First-principles data

Calculations on ZrP2O6Cl2 in P-3m1 with SevenNet-0+D3(BJ) (machine-learned potential) yield a formation energy of -2.34 eV/atom. With DFT (PBEsol), we obtain for TiRu2Ni in P4/mmm (lattice parameters set to WRu2Ni values) a density of states within about 0.2 eV of the Fermi level of 1.003 states/eV per atom, a mean Fermi velocity of 3.871 10⁵ m/s, a shear modulus (Hill average) of 102.3 GPa, a Young's modulus (Hill average) of 268.0 GPa, an elastic constant C11 of 340.1 GPa and an elastic constant C12 of 159.9 GPa.